Within r2SCAN+SOC + a Boltzmann size-effect model, L12-ordered CuAu3 (orientation-averaged, single crystal, diffuse surface scattering (p = 0)) (remark: not checked against measurements; its bulk resistivity comes from a calculation that missed its lab check) is found to have a line resistivity at 295 K (5 nm CD, aspect ratio 1) of 28.2 micro-ohm cm, a line resistivity at 295 K (10 nm CD, aspect ratio 1) of 17.2 micro-ohm cm, a line resistivity at 295 K (20 nm CD, aspect ratio 1) of 11.6 micro-ohm cm and a line resistivity at 295 K (50 nm CD, aspect ratio 1) of 8.23 micro-ohm cm.
CsCl-type CuBe ((111) single crystal, in-plane transport perpendicular to [10-1], fully diffuse surface scattering (p = 0)) was studied in r2SCAN + a Boltzmann size-effect model (remark: not checked against measurements; its bulk resistivity comes from a calculation that missed its lab check), where its line resistivity at 295 K (5 nm CD, aspect ratio 1) equals 16.3 micro-ohm cm, its line resistivity at 295 K (10 nm CD, aspect ratio 1) equals 10.0 micro-ohm cm and its line resistivity at 295 K (20 nm CD, aspect ratio 1) equals 6.83 micro-ohm cm.
Within r2SCAN + a Boltzmann size-effect model, Mo2CoB2 (space group Immm) ((110)-oriented single crystal, current direction [1-11], completely diffuse boundary scattering at the surfaces) (remark: not checked against measurements; its bulk resistivity comes from a calculation that missed its lab check) is found to have a line resistivity at 295 K (5 nm CD, aspect ratio 1) of 47.8 micro-ohm cm, a line resistivity at 295 K (10 nm CD, aspect ratio 1) of 35.1 micro-ohm cm and a line resistivity at 295 K (20 nm CD, aspect ratio 1) of 28.9 micro-ohm cm.
Cu2Cd Laves phase (space group P63/mmc) ((0001)-oriented single crystal, current direction [11-20], completely diffuse boundary scattering at the surfaces) was studied in r2SCAN + a Boltzmann size-effect model (remark: not checked against measurements; its bulk resistivity comes from a calculation that missed its lab check), where its line resistivity at 295 K (5 nm CD, aspect ratio 1) equals 18.5 micro-ohm cm, its line resistivity at 295 K (10 nm CD, aspect ratio 1) equals 12.7 micro-ohm cm and its line resistivity at 295 K (20 nm CD, aspect ratio 1) equals 9.63 micro-ohm cm.
Within r2SCAN + a Boltzmann size-effect model, B2 OsAl ((001) single crystal, in-plane transport perpendicular to [100], fully diffuse surface scattering (p = 0)) (remark: not checked against measurements; its bulk resistivity comes from a calculation that missed its lab check) is found to have a line resistivity at 295 K (5 nm CD, aspect ratio 1) of 13.8 micro-ohm cm, a line resistivity at 295 K (10 nm CD, aspect ratio 1) of 10.1 micro-ohm cm and a line resistivity at 295 K (20 nm CD, aspect ratio 1) of 8.17 micro-ohm cm.
Within r2SCAN + a Boltzmann size-effect model, LiAg2Al (space group Fm-3m) ((001)-oriented single crystal, current direction [110], completely diffuse boundary scattering at the surfaces) (remark: not checked against measurements; its bulk resistivity comes from a calculation that missed its lab check) is found to have a line resistivity at 295 K (5 nm CD, aspect ratio 1) of 23.1 micro-ohm cm, a line resistivity at 295 K (10 nm CD, aspect ratio 1) of 13.8 micro-ohm cm and a line resistivity at 295 K (20 nm CD, aspect ratio 1) of 9.09 micro-ohm cm.
Nb2B3 (space group Cmcm) ((010) top surface, current in that plane and perpendicular to [001], single crystal with fully diffuse surfaces) was studied in r2SCAN + a Boltzmann size-effect model (remark: not checked against measurements; its bulk resistivity comes from a calculation that missed its lab check), where its line resistivity at 295 K (5 nm CD, aspect ratio 1) equals 37.4 micro-ohm cm, its line resistivity at 295 K (10 nm CD, aspect ratio 1) equals 24.2 micro-ohm cm and its line resistivity at 295 K (20 nm CD, aspect ratio 1) equals 17.6 micro-ohm cm.
ReBe2 (space group P63/mmc) ((10-10) top surface, current along [-12-10], single crystal with fully diffuse surfaces) was studied in r2SCAN + a Boltzmann size-effect model (remark: not checked against measurements; its bulk resistivity comes from a calculation that missed its lab check), where its line resistivity at 295 K (5 nm CD, aspect ratio 1) equals 37.4 micro-ohm cm, its line resistivity at 295 K (10 nm CD, aspect ratio 1) equals 27.2 micro-ohm cm and its line resistivity at 295 K (20 nm CD, aspect ratio 1) equals 22.0 micro-ohm cm.
B2 LuPd ((001) single crystal, in-plane transport perpendicular to [100], fully diffuse surface scattering (p = 0)) was studied in r2SCAN + a Boltzmann size-effect model (remark: not checked against measurements; its bulk resistivity comes from a calculation that missed its lab check), where its line resistivity at 295 K (5 nm CD, aspect ratio 1) equals 17.3 micro-ohm cm, its line resistivity at 295 K (10 nm CD, aspect ratio 1) equals 12.7 micro-ohm cm and its line resistivity at 295 K (20 nm CD, aspect ratio 1) equals 10.2 micro-ohm cm.
Within r2SCAN + a Boltzmann size-effect model, hcp Ru (space group P63/mmc) ((11-20) top surface, current in that plane and perpendicular to [0001], single crystal with fully diffuse surfaces) (remark: not checked against measurements) is found to have a line resistivity at 295 K (5 nm CD, aspect ratio 1) of 17.2 micro-ohm cm, a line resistivity at 295 K (10 nm CD, aspect ratio 1) of 12.0 micro-ohm cm and a line resistivity at 295 K (20 nm CD, aspect ratio 1) of 9.38 micro-ohm cm.
CsCl-type ScCu ((111)-oriented single crystal, current direction [10-1], completely diffuse boundary scattering at the surfaces) was studied in r2SCAN + a Boltzmann size-effect model (remark: not checked against measurements; its bulk resistivity comes from a calculation that missed its lab check), where its line resistivity at 295 K (5 nm CD, aspect ratio 1) equals 41.4 micro-ohm cm, its line resistivity at 295 K (10 nm CD, aspect ratio 1) equals 31.6 micro-ohm cm and its line resistivity at 295 K (20 nm CD, aspect ratio 1) equals 26.9 micro-ohm cm.
Within r2SCAN + a Boltzmann size-effect model, NiAs-type PtPb ((0001) single crystal, in-plane transport perpendicular to [11-20], fully diffuse surface scattering (p = 0)) (remark: not checked against measurements; its bulk resistivity comes from a calculation that missed its lab check) is found to have a line resistivity at 295 K (5 nm CD, aspect ratio 1) of 30.7 micro-ohm cm, a line resistivity at 295 K (10 nm CD, aspect ratio 1) of 22.1 micro-ohm cm and a line resistivity at 295 K (20 nm CD, aspect ratio 1) of 17.7 micro-ohm cm.
phi-AgIn2 (space group I4/mcm) ((101) single crystal, in-plane transport perpendicular to [11-1], fully diffuse surface scattering (p = 0)) was studied in r2SCAN + a Boltzmann size-effect model (remark: not checked against measurements; its bulk resistivity comes from a calculation that missed its lab check), where its line resistivity at 295 K (5 nm CD, aspect ratio 1) equals 29.4 micro-ohm cm, its line resistivity at 295 K (10 nm CD, aspect ratio 1) equals 21.0 micro-ohm cm and its line resistivity at 295 K (20 nm CD, aspect ratio 1) equals 16.8 micro-ohm cm.
tetragonal yttrium dicarbide ((101)-oriented single crystal, current direction [010], completely diffuse boundary scattering at the surfaces) was studied in r2SCAN + a Boltzmann size-effect model (remark: not checked against measurements; its bulk resistivity comes from a calculation that missed its lab check), where its line resistivity at 295 K (5 nm CD, aspect ratio 1) equals 48.9 micro-ohm cm, its line resistivity at 295 K (10 nm CD, aspect ratio 1) equals 32.5 micro-ohm cm and its line resistivity at 295 K (20 nm CD, aspect ratio 1) equals 24.5 micro-ohm cm.
Within r2SCAN + a Boltzmann size-effect model, Ti2Rh (space group I4/mmm) ((101) single crystal, in-plane transport perpendicular to [010], fully diffuse surface scattering (p = 0)) (remark: not checked against measurements; its bulk resistivity comes from a calculation that missed its lab check) is found to have a line resistivity at 295 K (5 nm CD, aspect ratio 1) of 68.8 micro-ohm cm, a line resistivity at 295 K (10 nm CD, aspect ratio 1) of 41.5 micro-ohm cm and a line resistivity at 295 K (20 nm CD, aspect ratio 1) of 27.6 micro-ohm cm.
Within r2SCAN+SOC + a Boltzmann size-effect model, L12 ZrRh3 (orientation-averaged, single crystal, diffuse surface scattering (p = 0)) (remark: not checked against measurements; its bulk resistivity comes from a calculation that missed its lab check) is found to have a line resistivity at 295 K (5 nm CD, aspect ratio 1) of 27.5 micro-ohm cm, a line resistivity at 295 K (10 nm CD, aspect ratio 1) of 19.6 micro-ohm cm, a line resistivity at 295 K (20 nm CD, aspect ratio 1) of 15.7 micro-ohm cm and a line resistivity at 295 K (50 nm CD, aspect ratio 1) of 13.4 micro-ohm cm.